First-principles data

Mn substituting for Al at the Σ9 (221)[1-10] symmetric tilt grain boundary in CsCl-type NiAl, 4.06 solute atoms per nm²; LDA + Landauer transport (remark: the same calculation in r2SCAN missed its lab check on pure metals' clean boundaries; a lower structure may exist; the functionals differ widely on the added resistance; what a magnetic solute adds depends strongly on the functional; may not be converged); spin-up RA product: 2.31 fΩ m²; AR_↓: 2.52 fΩ m²